Computed values

Q: What does DFT-r2SCAN give for a Zn atom (bonded to 4 O; 3.50 Å from the defect) at interstitial H (charge -1; as H on metal; nearest metals Ga at 1.6 Å, Ga at 2.5 Å, Ga at 2.8 Å, Ga at 3.0 Å and Ga at 3.3 Å) in amorphous GaZnO_x (Ga/Zn = 5/1) (remark: not checked against measurements; a learned potential made the glass; usually not the lowest form at this charge; without the cell's charged background, about 0.2 eV higher per unit of positive charge; with the core hole its sign may differ)?
A: The ΔE<sub>B</sub>(Zn 1s, initial state) with respect to the pristine-film Zn average is -0.60 eV and the defect-induced initial-state shift in the Zn 1s binding energy of the same atom is -0.30 eV.

Task: estimate the DFT-r2SCAN result for a Zn atom (bonded to 4 O; 3.41 Å from the defect) at an O vacancy (charge +2; the missing O was bonded to 2 In and 1 Ga; nearest metals In at 2.2 Å, In at 2.5 Å, Ga at 3.0 Å, Ga at 3.1 Å and In at 3.3 Å) in non-crystalline In–Ga–Zn oxide with [In]:[Ga]:[Zn] = 3:1:2 (remark: not checked against measurements; a learned potential made the glass; includes a lasting rearrangement of the glass; without the cell's charged background, about 0.2 eV higher per unit of positive charge; with the core hole its sign may differ).
Answer: ΔE<sub>B</sub>(Zn 1s, initial state) with respect to the pristine-film Zn average -0.34 eV and defect-induced initial-state shift in the Zn 1s binding energy of the same atom -0.35 eV